Simulation summary

Ca2EuPbO (P4/mmm) | r2SCAN+rVV10 | G: 47.3 GPa | E-modulus: 112 GPa
GaNb6Zr3 (P4mm) | PBE | G: 14 GPa | E-modulus: 40 GPa